Computed values

We ran HSE12s on TiSnS2Te2 in P3m1 and found that its near-Fermi-level density of states (DOS, window half-width ≈ 0.2 eV) is 0.183 states/eV per atom.
We ran hybrid DFT (HSE06) on WMnAl in I4mm and found that its Debye temperature ΘD from the average sound velocity is 474.6 K.